| crystal | symmetry | case | theory | remark | result |
|---|---|---|---|---|---|
| NbB2 | P6/mmm | K migration by the vacancy mechanism, on Nb's site, paired with a vacancy of Nb | r²SCAN | - | Bader charge of K (in the lowest state) 0.48 e; magnetic moment of K (in the lowest state) 0 μB; relaxation volume (in the lowest state) 2.2 Å³; shortest K-B distance (in the lowest state) 2.50 Å; shortest K-Nb distance (in the lowest state) 3.12 Å |
| cubic AlOs | Pm-3m, #221 | potassium diffusing by the vacancy mechanism, substituting for Al, as a complex with a vacant Al site | r²SCAN | - | Bader charge of K (at the transition state) 0.46 e; magnetic moment of K (at the transition state) 0 μB; relaxation volume (at the transition state) 16.7 Å³; shortest K-Al distance (at the transition state) 2.41 Å; shortest K-Os distance (at the transition state) 2.76 Å |
| RuAl | Pm-3m | K migration by the vacancy mechanism, on Al's site, paired with a vacancy of Al | r²SCAN | a structure wasn't relaxed in its final electronic state | Bader charge of K (at the transition state) 0.46 e; magnetic moment of K (at the transition state) 0 μB; relaxation volume (at the transition state) 14.4 Å³; shortest K-Ru distance (at the transition state) 2.44 Å; shortest K-Al distance (at the transition state) 3.02 Å |
| additional potassium atom in the amorphous Sc2O3 matrix | - | q = +1, ensemble mean over amorphous models, lowest-energy site in each | r²SCAN | a learned potential made the glass | Bader charge of K 0.80 e; net spin moment 0.0 μB |
| substitutional K on the Ta site in amorphous Cu50Ta50 | - | mean value over the sites sampled | r²SCAN | a learned potential made the glass | Bader charge of K 0.51 e; Bader volume of K 13.8 Å³; magnetic moment of K 0 μB; distance from K to its nearest atom 2.62 Å |